r2SCAN predicts that AgNbMoO6 (space group P-31c) has a B/G of 3.10, a longitudinal speed of sound of 4.65 km s⁻¹, a transverse elastic wave velocity v_t of 2.21 km s⁻¹, a Debye-averaged speed of sound of 2.48 km s⁻¹, a T_D of 315 K and a minimum lattice thermal conductivity κ_min of 0.92 W/(m K). r2SCAN predicts that NiAsF (space group P21) has a B/G of 2.37, a longitudinal speed of sound of 5.06 km s⁻¹, a transverse elastic wave velocity v_t of 2.63 km s⁻¹, a Debye-averaged speed of sound of 2.94 km s⁻¹, a T_D of 361 K and a minimum lattice thermal conductivity κ_min of 0.97 W/(m K).